Calculated properties

Compound	Case	Method	Remark	Electric quadrupole coupling constant C_Q of the O-17 nucleus [MHz]	EFG asymmetry parameter η
a-InGaZnO4 obtained at a quenching rate of 270 K ps⁻¹	O atom (bonded to 2 In and 1 Zn; 3.63 Å from the defect) at an O vacancy holding one H (charge +1; as H on metal; the missing O was bonded to 2 In and 1 Zn; nearest metals Zn at 1.9 Å, In at 2.1 Å, In at 2.3 Å, Ga at 3.2 Å and Ga at 3.3 Å)	DFT (r2SCAN)	such values missed their lab check; a learned potential made the glass	3.64	0.37